Relaxed structures from a DFT study of interstitial Al at the C core of the basal 30° Shockley partial in SiC (P63mc)

They can include metastable forms and reference structures, such as a clean host or a free molecule. Learned potentials proposed many of the starting structures, and made any amorphous part.

The defect in the dipole's cell (AlC448Si448, charge -2, net moment 0.9 μB), relaxed in r2SCAN:
897
Lattice="19.1785 -20.1684 -0.681 18.2296 20.1684 0.7312 0 0 12.3107" pbc="T T T"
Si 20.823 -2.202 0.133
C 15.444 -0.34 0.081
Si 11.791 0.23 0.125
C 17.261 -17.958 0.193
Si 20.825 -17.334 0.197
C 20.901 -5.356 0.242
Si 19.108 -4.733 0.229
C 19.061 -2.837 0.157
C 24.434 -2.802 0.185
Si 15.504 -2.231 0.188
Si 26.209 -2.139 0.197
C 15.548 -15.436 0.289
C 20.88 -15.442 0.253
Si 19.108 -14.812 0.264
C 19.139 -12.915 0.297
C 24.499 -12.926 0.321
Si 15.584 -12.291 0.328
Si 20.923 -12.293 0.298
C 15.593 -10.407 0.325
C 20.932 -10.4 0.306
Si 17.369 -9.776 0.304
Si 22.713 -9.766 0.327
C 17.365 -7.884 0.284
C 22.707 -7.863 0.319
Si 15.584 -7.266 0.298
Si 20.919 -7.247 0.285
C 15.572 -5.385 0.268
Si 13.788 -4.767 0.311
Si 24.474 -4.698 0.279
C 13.765 -2.886 0.27
C 10.219 -0.491 0.333
C 13.805 -12.905 0.368
C 10.256 -10.391 0.428
C 26.287 -10.405 0.388
Si 12.036 -9.773 0.375
C 12.034 -7.895 0.354
Si 10.254 -7.276 0.411
Si 26.284 -7.214 0.394
C 10.253 -5.413 0.413
C 26.281 -5.302 0.359
Si 10.244 -2.259 0.422
Si 28.069 -9.771 0.454
C 28.066 -7.858 0.478
Si 8.484 -4.77 0.504
Si 29.894 -4.701 0.543
C 31.67 -5.354 0.596
C 8.48 -2.908 0.56
C 29.937 -2.804 0.603
Si 4.992 -2.218 0.647
C 3.209 -2.847 0.661
Si 31.75 -2.193 0.689
C 5.043 -0.326 0.733
Si 8.669 0.225 0.738
C 31.874 -0.3 0.837
Si 3.306 0.311 0.767
Si 35.411 0.322 0.837
Si 30.14 0.345 0.911
C 3.41 2.202 0.877
C 8.82 2.128 1.027
C 30.198 2.241 1.026
Si 7.04 2.784 0.956
Si 33.734 2.844 0.963
C 7.079 4.688 1.005
Si 5.296 5.335 0.972
Si 7.109 7.856 1.048
Si 28.479 2.972 1.143
Si 10.696 5.288 1.132
Si 32.016 5.372 1.072
C 10.69 7.209 1.13
C 12.502 4.682 1.248
C 28.488 4.827 1.165
Si 26.71 5.421 1.242
C 26.707 7.297 1.233
Si 12.471 7.845 1.205
Si 28.488 7.906 1.174
C 12.464 9.748 1.215
Si 24.928 10.404 1.227
C 24.929 12.283 1.221
Si 12.471 12.92 1.247
C 24.999 2.252 1.316
Si 12.533 2.778 1.334
C 23.182 4.752 1.322
Si 16.076 5.343 1.323
Si 21.405 5.372 1.341
C 16.052 7.241 1.281
C 21.384 7.263 1.309
Si 17.827 7.872 1.302
Si 23.155 7.898 1.284
C 17.817 9.761 1.291
C 23.149 9.776 1.265
Si 14.247 10.385 1.26
Si 19.596 10.397 1.291
C 14.251 12.286 1.28
C 19.601 12.289 1.298
Si 17.826 12.913 1.307
Si 23.159 12.913 1.268
C 17.847 14.8 1.338
C 23.171 14.792 1.297
Si 16.077 15.436 1.338
Si 21.408 15.432 1.335
Si 25.077 0.352 1.438
C 14.36 2.185 1.41
C 19.712 2.214 1.425
Si 17.921 2.832 1.423
Si 23.225 2.865 1.371
C 17.867 4.723 1.355
C 16.124 17.33 1.399
Si 17.914 17.963 1.416
C 23.348 -0.299 1.527
Si 19.816 0.318 1.535
C 17.987 19.856 1.494
C 18.075 -0.325 1.576
Si 14.501 0.283 1.586
C 19.921 -17.961 1.722
Si 18.159 -17.33 1.741
C 16.405 -2.852 1.73
C 21.736 -2.825 1.695
Si 18.156 -2.214 1.685
Si 23.504 -2.183 1.689
C 12.79 -0.363 1.653
C 18.21 -15.44 1.797
Si 16.443 -14.808 1.828
Si 21.785 -14.817 1.802
C 21.816 -12.916 1.835
Si 18.251 -12.293 1.84
C 18.26 -10.404 1.843
Si 20.038 -9.771 1.841
C 14.702 -7.893 1.846
C 20.033 -7.875 1.826
Si 18.248 -7.257 1.817
C 18.231 -5.369 1.78
C 23.584 -5.337 1.82
Si 16.444 -4.744 1.791
Si 21.785 -4.721 1.775
C 27.206 -2.723 1.817
Si 12.844 -2.247 1.796
C 16.47 -12.914 1.86
Si 12.924 -12.276 1.917
Si 23.604 -12.298 1.857
C 12.927 -10.399 1.908
C 23.609 -10.398 1.873
Si 14.705 -9.777 1.868
Si 25.392 -9.764 1.917
C 25.388 -7.85 1.922
Si 12.922 -7.277 1.882
Si 23.598 -7.233 1.863
C 12.916 -5.412 1.864
Si 11.139 -4.781 1.937
Si 27.191 -4.657 1.904
C 11.127 -2.936 1.939
Si 9.366 -9.768 1.975
C 9.364 -7.894 1.961
Si 7.59 -7.27 2.022
Si 28.965 -7.227 2.034
C 7.594 -5.403 2.045
C 28.974 -5.321 2.051
Si 5.836 -4.748 2.105
Si 7.636 -2.236 2.124
Si 29.05 -2.16 2.144
Si 32.578 -4.725 2.159
C 5.851 -2.863 2.164
C 32.626 -2.829 2.227
Si 2.34 -2.209 2.213
C 7.666 -0.355 2.225
Si 34.425 -2.202 2.265
C 2.401 -0.316 2.288
Si 0.653 0.318 2.313
Si 5.957 0.289 2.284
Si 27.635 0.551 2.348
C 34.511 -0.309 2.365
Si 32.756 0.33 2.402
Si 4.329 2.822 2.436
C 29.271 -0.295 2.455
C 6.096 2.182 2.456
C 32.839 2.217 2.497
C 4.384 4.717 2.494
Si 9.786 2.706 2.623
Si 31.09 2.861 2.568
C 9.791 4.642 2.635
C 31.122 4.749 2.617
Si 7.999 5.3 2.567
C 8.007 7.218 2.592
C 27.618 2.368 2.706
Si 29.369 5.418 2.696
C 29.376 7.295 2.705
Si 9.79 7.843 2.659
C 9.786 9.752 2.682
Si 11.568 10.387 2.745
Si 25.852 2.918 2.826
C 25.826 4.791 2.799
Si 13.393 5.32 2.793
Si 24.055 5.397 2.845
C 13.375 7.226 2.76
C 18.721 7.252 2.848
C 24.043 7.282 2.821
Si 15.153 7.86 2.809
Si 20.494 7.883 2.845
Si 25.818 7.906 2.778
C 15.143 9.754 2.805
C 20.485 9.768 2.829
C 25.815 9.779 2.759
Si 16.924 10.391 2.828
Si 22.262 10.404 2.809
C 11.568 12.296 2.771
C 16.929 12.287 2.841
C 22.266 12.289 2.81
Si 15.151 12.912 2.829
Si 20.495 12.914 2.838
C 11.63 2.148 2.86
C 22.36 2.229 2.929
Si 15.243 2.814 2.941
C 15.193 4.709 2.864
C 20.528 4.735 2.892
Si 18.746 5.358 2.887
C 15.174 14.803 2.861
C 20.512 14.798 2.868
Si 18.746 15.434 2.886
C 18.785 17.326 2.943
C 26.056 -0.249 2.992
Si 22.452 0.334 3.046
C 17.047 2.203 2.972
Si 20.58 2.846 2.95
C 15.429 -0.338 3.137
C 20.71 -0.314 3.092
Si 11.78 0.235 3.126
Si 17.163 0.305 3.093
C 19.06 -2.838 3.237
Si 20.82 -2.202 3.213
C 17.261 -17.958 3.27
Si 20.826 -17.334 3.275
C 20.881 -15.442 3.331
Si 19.109 -14.812 3.342
C 15.57 -5.383 3.345
C 20.9 -5.357 3.321
Si 19.108 -4.733 3.307
C 13.758 -2.878 3.328
C 24.45 -2.789 3.262
Si 15.497 -2.227 3.257
Si 26.237 -2.119 3.281
C 15.549 -15.435 3.366
C 13.806 -12.905 3.445
C 19.14 -12.915 3.375
C 24.499 -12.928 3.399
Si 15.585 -12.291 3.406
Si 20.924 -12.294 3.375
C 15.593 -10.407 3.404
C 20.932 -10.4 3.384
Si 17.369 -9.775 3.382
Si 22.713 -9.767 3.405
C 12.034 -7.896 3.433
C 17.365 -7.883 3.362
C 22.707 -7.865 3.397
Si 15.583 -7.264 3.375
Si 20.919 -7.248 3.363
C 26.283 -5.302 3.435
Si 13.785 -4.761 3.378
Si 24.48 -4.692 3.356
C 10.256 -10.39 3.506
C 26.287 -10.407 3.466
Si 12.036 -9.773 3.454
Si 28.069 -9.772 3.53
Si 10.254 -7.277 3.489
Si 26.285 -7.214 3.47
C 10.252 -5.415 3.493
Si 10.244 -2.259 3.491
C 10.229 -0.487 3.483
C 28.066 -7.858 3.554
Si 8.484 -4.777 3.575
Si 29.892 -4.702 3.626
C 8.48 -2.915 3.628
C 31.67 -5.355 3.674
C 3.204 -2.849 3.738
C 29.932 -2.806 3.693
Si 4.984 -2.223 3.718
Si 31.745 -2.188 3.774
C 5.025 -0.33 3.796
Si 8.656 0.224 3.75
Si 3.295 0.311 3.838
C 31.854 -0.296 3.934
Si 35.414 0.321 3.914
Si 30.1 0.353 4.006
C 3.414 2.201 3.954
Si 7.039 2.784 4.025
Si 33.735 2.845 4.04
Si 5.297 5.334 4.047
C 8.816 2.123 4.097
C 30.201 2.239 4.111
C 7.08 4.686 4.082
Si 32.017 5.373 4.15
Si 7.109 7.854 4.124
Si 28.474 2.928 4.23
C 28.484 4.803 4.246
Si 10.696 5.285 4.198
C 10.689 7.206 4.207
C 12.502 4.681 4.325
Si 26.712 5.416 4.32
C 26.708 7.295 4.31
Si 12.471 7.846 4.283
Si 28.487 7.908 4.252
C 12.463 9.749 4.293
C 23.149 9.776 4.343
Si 14.247 10.385 4.338
Si 24.927 10.404 4.305
C 24.928 12.282 4.3
Si 12.471 12.919 4.325
Si 23.158 12.91 4.345
C 24.999 2.261 4.39
Si 12.535 2.778 4.387
Si 23.226 2.866 4.446
C 17.866 4.723 4.434
C 23.182 4.753 4.399
Si 16.076 5.343 4.4
Si 21.405 5.372 4.418
C 16.052 7.242 4.359
C 21.384 7.264 4.386
Si 17.827 7.873 4.38
Si 23.154 7.898 4.361
C 17.817 9.762 4.369
Si 19.596 10.397 4.369
C 14.251 12.286 4.358
C 19.601 12.289 4.376
Si 17.826 12.913 4.385
C 17.848 14.8 4.416
C 23.169 14.788 4.374
Si 16.078 15.435 4.415
Si 21.406 15.43 4.412
Si 25.115 0.369 4.499
C 14.359 2.184 4.486
C 19.71 2.214 4.505
Si 17.92 2.832 4.501
C 16.125 17.329 4.476
Si 17.915 17.962 4.493
C 23.367 -0.29 4.588
Si 14.514 0.284 4.647
Si 19.808 0.317 4.613
C 17.989 19.856 4.573
C 12.812 -0.384 4.677
C 18.062 -0.324 4.654
C 19.922 -17.961 4.8
Si 18.159 -17.331 4.818
C 16.398 -2.849 4.806
C 21.739 -2.823 4.77
Si 18.151 -2.213 4.762
Si 23.509 -2.176 4.762
C 18.21 -15.441 4.875
Si 16.443 -14.809 4.906
Si 21.786 -14.818 4.88
C 16.47 -12.915 4.938
C 21.817 -12.917 4.913
Si 18.251 -12.293 4.918
Si 23.605 -12.3 4.935
C 18.259 -10.404 4.92
Si 14.704 -9.775 4.946
Si 20.038 -9.771 4.919
C 14.701 -7.89 4.924
C 20.032 -7.875 4.904
Si 18.247 -7.256 4.895
Si 23.598 -7.233 4.938
C 12.915 -5.403 4.94
C 18.228 -5.368 4.858
C 23.585 -5.337 4.894
Si 16.441 -4.742 4.868
Si 21.786 -4.719 4.852
C 27.197 -2.734 4.898
Si 12.853 -2.261 4.858
Si 12.924 -12.275 4.994
C 12.928 -10.399 4.986
C 23.61 -10.399 4.951
Si 25.392 -9.762 4.993
C 9.363 -7.894 5.039
C 25.388 -7.849 4.998
Si 12.921 -7.273 4.959
Si 11.136 -4.781 5.014
Si 27.188 -4.66 4.982
C 11.122 -2.925 5.02
Si 9.365 -9.768 5.053
Si 7.59 -7.269 5.1
Si 28.964 -7.228 5.112
C 7.593 -5.399 5.124
C 28.972 -5.325 5.13
Si 5.829 -4.755 5.181
Si 32.58 -4.726 5.236
C 5.84 -2.873 5.239
Si 7.616 -2.274 5.174
Si 29.021 -2.149 5.223
C 7.603 -0.39 5.215
C 32.631 -2.832 5.303
Si 2.342 -2.21 5.293
Si 34.428 -2.202 5.342
Si 5.912 0.286 5.34
C 2.408 -0.316 5.372
C 34.519 -0.309 5.44
Si 0.656 0.317 5.394
C 29.158 -0.264 5.516
Si 32.769 0.331 5.471
C 6.106 2.174 5.535
Si 4.33 2.821 5.515
C 32.843 2.219 5.574
Si 31.094 2.863 5.642
C 4.387 4.714 5.571
Si 7.998 5.299 5.64
Si 9.79 2.715 5.672
C 9.792 4.639 5.712
C 31.123 4.751 5.694
C 8.007 7.216 5.671
Si 9.79 7.845 5.733
C 27.589 2.372 5.779
Si 29.371 5.42 5.765
C 13.374 7.226 5.838
C 29.376 7.296 5.78
C 9.786 9.753 5.759
C 25.815 9.779 5.836
Si 11.568 10.388 5.822
C 11.568 12.296 5.849
C 11.63 2.137 5.926
Si 25.838 2.929 5.9
C 15.191 4.709 5.942
C 25.82 4.798 5.878
Si 13.393 5.321 5.867
Si 24.051 5.401 5.923
C 18.721 7.252 5.926
C 24.041 7.284 5.899
Si 15.153 7.861 5.886
Si 20.494 7.883 5.923
Si 25.818 7.906 5.855
C 15.143 9.754 5.883
C 20.485 9.768 5.907
Si 16.924 10.391 5.905
Si 22.263 10.403 5.887
C 16.929 12.287 5.919
C 22.266 12.29 5.888
Si 15.151 12.912 5.907
Si 20.495 12.914 5.916
C 15.175 14.802 5.939
C 20.512 14.798 5.947
C 25.949 -0.287 6.047
C 22.363 2.229 6.007
Si 15.239 2.815 6.017
Si 20.581 2.845 6.028
C 20.529 4.734 5.969
Si 18.746 5.358 5.965
Si 18.746 15.434 5.965
C 18.786 17.327 6.022
Si 11.816 0.222 6.082
Si 22.462 0.334 6.115
Si 27.59 0.554 6.143
C 17.042 2.203 6.051
C 15.412 -0.334 6.22
C 20.716 -0.313 6.166
Si 17.154 0.306 6.174
C 17.261 -17.959 6.348
C 19.06 -2.837 6.313
C 24.434 -2.802 6.341
Si 15.495 -2.225 6.336
Si 20.822 -2.202 6.288
Si 20.827 -17.335 6.352
C 15.548 -15.436 6.444
C 20.882 -15.443 6.408
Si 19.109 -14.813 6.419
C 17.363 -7.882 6.439
Si 20.919 -7.247 6.44
C 15.567 -5.379 6.423
C 20.9 -5.356 6.398
Si 19.108 -4.732 6.384
Si 24.474 -4.698 6.434
C 13.751 -2.867 6.409
Si 26.209 -2.139 6.353
C 13.805 -12.905 6.523
C 19.14 -12.915 6.452
C 24.502 -12.931 6.476
Si 15.584 -12.29 6.484
Si 20.924 -12.294 6.453
C 15.592 -10.406 6.481
C 20.932 -10.4 6.461
C 26.286 -10.403 6.542
Si 12.036 -9.772 6.531
Si 17.368 -9.774 6.459
Si 22.713 -9.766 6.482
C 12.033 -7.892 6.51
C 22.707 -7.864 6.474
Si 15.582 -7.262 6.453
Si 26.284 -7.214 6.548
C 26.281 -5.302 6.515
Si 13.783 -4.757 6.458
C 10.187 -0.449 6.507
C 10.256 -10.39 6.584
Si 28.069 -9.771 6.607
C 28.066 -7.858 6.633
Si 10.252 -7.276 6.566
C 10.249 -5.41 6.57
Si 10.247 -2.286 6.571
Si 8.481 -4.772 6.654
Si 29.894 -4.701 6.698
C 8.476 -2.893 6.702
Si 8.472 0.15 6.704
C 31.67 -5.354 6.751
C 3.209 -2.848 6.818
C 29.937 -2.804 6.758
Si 4.991 -2.224 6.801
Si 31.75 -2.193 6.845
C 5.054 -0.329 6.89
Si 3.309 0.309 6.925
C 31.874 -0.3 6.992
Si 35.411 0.321 6.994
C 3.416 2.2 7.032
Si 30.14 0.345 7.066
Si 7.034 2.772 7.119
Si 33.734 2.844 7.118
Si 5.297 5.33 7.126
C 8.869 2.088 7.191
C 30.198 2.241 7.182
C 7.091 4.675 7.161
Si 32.016 5.372 7.228
Si 7.108 7.86 7.199
Si 28.479 2.972 7.298
C 28.488 4.827 7.32
Si 10.699 5.302 7.268
C 10.69 7.213 7.282
Si 28.488 7.906 7.33
C 12.496 4.681 7.4
Si 26.71 5.421 7.397
C 16.052 7.241 7.437
C 26.708 7.298 7.388
Si 12.473 7.849 7.36
Si 23.155 7.898 7.44
C 12.464 9.75 7.371
C 17.817 9.762 7.446
C 23.149 9.777 7.421
Si 14.248 10.386 7.416
Si 19.596 10.397 7.447
Si 24.928 10.404 7.383
C 14.251 12.287 7.436
C 24.929 12.284 7.379
Si 12.471 12.92 7.402
Si 23.158 12.911 7.424
C 24.999 2.252 7.471
Si 12.538 2.785 7.462
Si 23.225 2.865 7.527
C 17.866 4.723 7.511
C 23.182 4.752 7.477
Si 16.076 5.343 7.478
Si 21.405 5.372 7.497
C 21.384 7.264 7.464
Si 17.827 7.872 7.458
C 19.601 12.289 7.454
Si 17.826 12.913 7.463
C 17.848 14.801 7.494
C 23.17 14.79 7.455
Si 16.077 15.436 7.493
Si 21.407 15.43 7.491
Si 25.077 0.352 7.593
C 14.349 2.186 7.566
C 19.71 2.213 7.581
Si 17.92 2.832 7.578
C 16.124 17.33 7.555
Si 17.915 17.963 7.572
C 18.064 -0.324 7.727
C 23.348 -0.299 7.682
Si 14.491 0.287 7.733
Si 19.81 0.317 7.688
C 17.988 19.856 7.652
C 21.735 -2.825 7.85
Si 18.152 -2.214 7.838
Si 23.504 -2.183 7.845
C 12.755 -0.356 7.822
C 19.922 -17.961 7.877
Si 18.16 -17.331 7.895
C 18.228 -5.368 7.934
Si 16.441 -4.742 7.945
Si 21.784 -4.721 7.931
C 16.398 -2.849 7.882
Si 12.849 -2.255 7.948
C 18.211 -15.441 7.952
Si 16.443 -14.809 7.983
Si 21.786 -14.818 7.957
C 16.47 -12.914 8.015
C 21.817 -12.917 7.991
Si 18.251 -12.293 7.995
Si 23.605 -12.299 8.013
C 18.26 -10.404 7.997
C 23.61 -10.399 8.027
Si 14.704 -9.775 8.023
Si 20.038 -9.771 7.996
C 14.7 -7.889 8.001
C 20.032 -7.874 7.981
Si 12.92 -7.273 8.037
Si 18.247 -7.255 7.972
Si 23.598 -7.233 8.018
C 12.913 -5.4 8.018
C 23.584 -5.337 7.975
C 27.206 -2.724 7.972
Al 10.321 0.65 8.031
Si 12.924 -12.275 8.072
C 12.927 -10.398 8.063
Si 9.365 -9.767 8.131
Si 25.392 -9.762 8.072
C 9.364 -7.892 8.117
C 25.388 -7.85 8.077
Si 11.134 -4.782 8.092
Si 27.191 -4.656 8.06
C 11.119 -2.92 8.092
Si 7.591 -7.265 8.178
Si 28.964 -7.226 8.189
C 7.597 -5.391 8.203
C 28.974 -5.321 8.206
Si 5.834 -4.748 8.261
Si 32.578 -4.725 8.314
C 5.854 -2.861 8.321
Si 7.633 -2.244 8.282
Si 29.05 -2.16 8.299
C 32.626 -2.829 8.382
Si 2.343 -2.209 8.371
Si 34.425 -2.202 8.421
C 7.704 -0.351 8.374
C 2.41 -0.316 8.448
Si 5.967 0.287 8.449
C 34.511 -0.309 8.52
Si 0.658 0.318 8.471
Si 27.635 0.551 8.503
C 29.271 -0.295 8.61
Si 32.756 0.33 8.557
C 6.104 2.178 8.617
Si 4.328 2.821 8.592
C 4.386 4.715 8.649
C 32.839 2.217 8.652
Si 31.089 2.861 8.723
Si 7.975 5.328 8.726
C 8.002 7.231 8.747
C 9.785 4.711 8.797
C 31.122 4.749 8.772
Si 9.791 7.848 8.814
C 9.786 9.754 8.837
C 27.618 2.368 8.862
Si 9.731 2.869 8.864
Si 13.393 5.318 8.947
Si 29.369 5.418 8.851
C 13.373 7.223 8.915
C 29.376 7.295 8.861
Si 25.819 7.907 8.933
C 25.816 9.78 8.914
Si 11.569 10.39 8.901
C 11.568 12.297 8.927
C 11.582 2.118 8.979
Si 25.852 2.918 8.981
C 15.19 4.707 9.018
C 20.528 4.735 9.047
C 25.826 4.791 8.954
Si 18.746 5.358 9.042
Si 24.055 5.397 9
C 18.721 7.252 9.003
C 24.043 7.282 8.976
Si 15.153 7.86 8.964
Si 20.494 7.883 9
C 15.142 9.754 8.961
C 20.485 9.768 8.984
Si 16.924 10.391 8.983
Si 22.263 10.404 8.965
C 16.929 12.287 8.996
C 22.266 12.29 8.967
Si 15.151 12.912 8.985
Si 20.494 12.915 8.994
C 15.174 14.803 9.016
C 20.513 14.799 9.025
Si 18.746 15.434 9.042
C 26.056 -0.249 9.147
C 17.042 2.202 9.127
C 22.359 2.229 9.084
Si 15.239 2.815 9.098
Si 20.58 2.846 9.105
C 18.788 17.327 9.1
C 20.708 -0.314 9.245
Si 17.159 0.305 9.247
Si 22.451 0.334 9.2
C 15.417 -0.337 9.295
C 17.262 -17.958 9.425
Si 20.826 -17.335 9.429
C 19.058 -2.838 9.39
C 24.45 -2.789 9.417
Si 15.497 -2.229 9.414
Si 20.819 -2.202 9.366
Si 26.237 -2.119 9.436
C 15.549 -15.435 9.521
C 20.882 -15.443 9.486
Si 19.109 -14.813 9.497
C 19.14 -12.915 9.53
Si 20.924 -12.293 9.53
C 20.932 -10.4 9.538
Si 17.369 -9.775 9.537
C 17.364 -7.882 9.517
Si 15.583 -7.263 9.531
Si 20.919 -7.248 9.518
C 15.568 -5.38 9.5
C 20.9 -5.357 9.476
Si 13.784 -4.76 9.538
Si 19.107 -4.732 9.462
Si 24.48 -4.692 9.511
C 13.753 -2.872 9.49
Si 11.991 0.149 9.51
C 13.806 -12.905 9.6
C 24.498 -12.925 9.555
Si 15.585 -12.29 9.561
C 15.592 -10.406 9.558
C 26.286 -10.403 9.621
Si 12.036 -9.772 9.609
Si 22.713 -9.767 9.56
C 12.033 -7.892 9.588
C 22.707 -7.865 9.552
Si 10.253 -7.276 9.644
Si 26.285 -7.214 9.625
C 10.252 -5.41 9.647
C 26.283 -5.302 9.591
C 10.283 -0.433 9.607
C 10.256 -10.389 9.661
Si 28.069 -9.77 9.686
C 28.066 -7.858 9.71
Si 8.486 -4.765 9.738
Si 10.256 -2.273 9.653
C 31.67 -5.354 9.83
Si 29.892 -4.702 9.781
C 8.489 -2.887 9.792
C 29.932 -2.806 9.848
C 3.211 -2.846 9.895
Si 4.994 -2.219 9.882
Si 31.745 -2.188 9.929
C 5.054 -0.327 9.965
Si 8.651 0.238 10.04
Si 3.311 0.311 10
C 31.854 -0.296 10.089
Si 35.414 0.322 10.069
C 3.414 2.202 10.109
Si 30.099 0.353 10.161
Si 7.018 2.795 10.198
Si 33.735 2.845 10.195
C 7.077 4.694 10.24
Si 5.292 5.338 10.207
C 8.81 2.149 10.276
C 30.201 2.239 10.266
Si 32.017 5.373 10.305
Si 7.106 7.861 10.284
Si 28.474 2.928 10.385
C 28.484 4.803 10.401
Si 10.7 5.312 10.381
C 10.692 7.218 10.366
Si 12.474 7.851 10.439
Si 28.487 7.908 10.407
C 12.465 9.752 10.448
C 24.999 2.261 10.545
C 12.494 4.667 10.471
Si 26.712 5.416 10.475
C 16.052 7.24 10.514
C 21.384 7.264 10.541
C 26.709 7.295 10.466
Si 17.828 7.872 10.535
Si 23.155 7.898 10.517
C 17.817 9.761 10.524
C 23.15 9.777 10.498
Si 14.248 10.387 10.493
Si 19.596 10.397 10.524
Si 24.928 10.405 10.46
C 14.251 12.287 10.514
C 19.601 12.289 10.532
C 24.929 12.285 10.455
Si 12.471 12.92 10.481
Si 17.826 12.913 10.54
Si 23.159 12.913 10.502
C 23.172 14.793 10.532
C 14.352 2.176 10.64
Si 12.525 2.765 10.582
Si 23.226 2.866 10.601
C 17.866 4.722 10.588
C 23.182 4.753 10.554
Si 16.076 5.343 10.556
Si 21.405 5.372 10.574
C 17.848 14.8 10.572
Si 16.078 15.435 10.571
Si 21.408 15.432 10.569
C 16.125 17.329 10.631
Si 17.915 17.963 10.649
C 23.367 -0.29 10.742
Si 25.115 0.369 10.653
C 19.71 2.213 10.659
Si 17.92 2.832 10.656
C 17.99 19.856 10.727
C 18.064 -0.324 10.806
Si 14.555 0.28 10.843
Si 19.81 0.317 10.766
C 21.738 -2.823 10.924
Si 18.153 -2.214 10.916
Si 23.508 -2.176 10.917
C 19.921 -17.961 10.954
Si 18.159 -17.331 10.973
C 18.21 -15.441 11.03
Si 21.784 -14.816 11.036
Si 18.248 -7.256 11.05
C 18.229 -5.368 11.012
C 23.585 -5.337 11.05
Si 16.442 -4.743 11.024
Si 21.786 -4.719 11.007
C 16.399 -2.85 10.961
C 12.864 -0.4 10.988
Si 16.443 -14.809 11.061
C 16.47 -12.915 11.093
C 21.816 -12.915 11.069
Si 12.924 -12.275 11.149
Si 18.251 -12.293 11.073
Si 23.603 -12.297 11.092
C 12.928 -10.398 11.14
C 18.26 -10.404 11.075
C 23.609 -10.397 11.106
Si 14.705 -9.776 11.101
Si 20.038 -9.771 11.074
C 14.702 -7.891 11.079
C 20.032 -7.875 11.059
Si 12.922 -7.274 11.115
Si 23.598 -7.233 11.094
C 12.917 -5.404 11.097
Si 27.188 -4.66 11.138
C 27.197 -2.734 11.053
Si 12.868 -2.286 11.053
Si 9.366 -9.767 11.208
Si 25.392 -9.762 11.151
C 9.364 -7.892 11.194
C 25.388 -7.849 11.155
Si 11.138 -4.781 11.171
C 11.131 -2.924 11.167
Si 7.591 -7.266 11.255
Si 28.964 -7.228 11.268
C 7.596 -5.395 11.279
C 28.972 -5.325 11.285
Si 5.836 -4.746 11.339
Si 32.58 -4.726 11.391
C 5.855 -2.861 11.398
Si 2.343 -2.209 11.448
Si 7.636 -2.236 11.372
Si 29.021 -2.149 11.378
C 32.631 -2.832 11.458
Si 34.428 -2.202 11.497
C 7.663 -0.352 11.487
C 2.409 -0.315 11.524
Si 0.657 0.318 11.547
Si 5.951 0.294 11.528
C 34.518 -0.309 11.594
Si 32.768 0.331 11.626
C 29.158 -0.265 11.671
C 6.092 2.185 11.694
C 32.843 2.219 11.729
Si 4.325 2.824 11.672
C 4.382 4.718 11.727
Si 31.094 2.863 11.797
C 31.123 4.751 11.849
Si 7.998 5.305 11.805
C 8.007 7.222 11.825
C 27.589 2.372 11.935
Si 9.79 2.715 11.886
C 9.793 4.648 11.871
Si 29.371 5.42 11.92
C 29.376 7.296 11.935
Si 9.79 7.848 11.896
C 9.786 9.755 11.916
C 25.82 4.798 12.033
Si 13.392 5.314 12.029
C 13.373 7.221 11.99
Si 15.153 7.859 12.041
Si 25.818 7.906 12.01
C 15.142 9.753 12.038
C 25.815 9.779 11.991
Si 11.568 10.389 11.979
Si 22.263 10.404 12.042
C 11.568 12.297 12.005
C 22.266 12.29 12.043
C 11.631 2.14 12.1
Si 25.838 2.929 12.056
C 15.191 4.707 12.095
C 20.529 4.734 12.124
Si 18.746 5.357 12.12
Si 24.051 5.401 12.078
C 18.722 7.252 12.081
C 24.042 7.284 12.054
Si 20.494 7.883 12.078
C 20.485 9.768 12.062
Si 16.924 10.39 12.061
C 16.929 12.286 12.074
Si 15.151 12.912 12.062
Si 20.495 12.915 12.071
C 15.175 14.802 12.094
C 20.513 14.799 12.102
Si 18.746 15.434 12.12
C 25.948 -0.287 12.202
C 17.044 2.202 12.204
C 22.363 2.229 12.162
Si 15.239 2.814 12.18
Si 20.582 2.845 12.183
C 18.787 17.327 12.177
C 20.717 -0.313 12.32
Si 17.172 0.305 12.336
Si 22.463 0.334 12.269
Si 27.589 0.554 12.298
